{"formula": "InAlO3", "sg": "C2/m", "xc": "rVV10", "effective mass of electrons [mₑ]": 0.25}